Computed values

We ran HSE06@PBE on rock-salt PbTe (Fm-3m) and found that its calculated smallest direct gap is 0.982 eV. Experiment gives it a smallest direct gap of 0.32 eV (rocksalt, 300 K, direct). When GaBNP (P-6m2) is calculated with LDA, the calculated smallest direct gap is 0.899 eV. We ran HSE06@PBE on gamma-P3N5 (Imm2) and found that its calculated smallest direct gap is 4.777 eV. We ran LDA on CsMgBi (P4/nmm) and found that its calculated smallest direct gap is 0.702 eV.